{"compound": "DyTaN2", "space_group": "#194", "system": "temperature: 300", "method": "Boltzmann equation in PET-OMat, on a structure that the potential relaxed and DFT didn't", "remark": "without scattering by electrons; metallic, and in good metals electrons carry most of the heat; the lattice part leaves out scattering by electrons, so may be too high", "mean lattice thermal conductivity at 300 K by the Boltzmann equation in a learned potential [W/(m K)]": 57.20, "lattice thermal conductivity in its best direction at 300 K by the Boltzmann equation in a learned potential [W/(m K)]": 72.71, "lattice thermal conductivity in its worst direction at 300 K by the Boltzmann equation in a learned potential [W/(m K)]": 26.16, "ratio of the best direction's lattice thermal conductivity to the worst's at 300 K by the Boltzmann equation in a learned potential": 2.78, "mean lattice thermal conductivity with one isotope of each element at 300 K by the Boltzmann equation in a learned potential [W/(m K)]": 60.77, "lattice thermal conductivity along a at 300 K by the Boltzmann equation in a learned potential [W/(m K)]": 72.71}